Formula & Symmetry & Case & Functional & Remark & Result \\
\hline
C$_6$H$_8$CdI$_2$N$_4$ & C2/c, monoclinic & (100)-oriented surface, terminated by H over C, from the bulk band edges & HSE06 & - & conduction band minimum below the vacuum level 0.8 eV \\
UO$_3$ (uranic oxide) & Pm$\bar{3}$m, cubic & U self-interstitial & r²SCAN with HSE06 band edges & further charges may be stable; The perfect crystal gains by a distortion that a defect or a carrier set off in another calculation, so it is probably unstable at 0 K, and these numbers are for the undistorted form & unpaired electron count at charge +6 0.00; unpaired electron count at charge +5 1 \\